DFT results

When Ge-doped Σ3 (112)[1-10] symmetric tilt grain boundary of fcc Cu (on the Cu site under the strongest compression, 1 solute/0.63 nm²) is calculated with r2SCAN (remark: this method missed its lab check), the segregation energy from a substitutional site in bulk Cu (negative if bound) is -0.04 eV.
We ran RPBE on La at the coincidence-site interface formed by joining Cu(111) to Ru(0001) (1 solute per 0.72 nm², 13:12 surface unit cell match, twist angle 16.1°, Ru strain -2.7% and -2.7%) (remark: not checked against measurements; an idealized interface, with no sites tried inside the Ru) and found that its segregation energy from a substitutional site in bulk Cu (negative if bound) (most stable site) is -1.16 eV.
We ran PBEsol on Ga at the coincidence interface of Cu(111) with O-terminated α-quartz SiO2(0001) (one solute atom per 0.66 nm², matched at 4:1 surface cells, rotated by 0°, SiO2 strained by 2.8% and 2.8%) (remark: not checked against measurements; an idealized interface, with no sites tried inside the SiO2) and found that its segregation energy from a substitutional site in bulk Cu (negative if bound) (most stable site) is -0.48 eV.
We ran r2SCAN on Cr at the Cu(111)‖3C-SiC(111) coincidence interface, SiC being Si-terminated (substituting on the most open Cu site, one solute atom per 0.72 nm², matched at 13:9 surface cells, rotated by 13.9°, SiC strained by -1.4% and -1.4%) (remark: not checked against measurements; an idealized interface, with no sites tried inside the SiC) and found that its segregation energy from a substitutional site in bulk Cu (negative if bound) is -0.11 eV.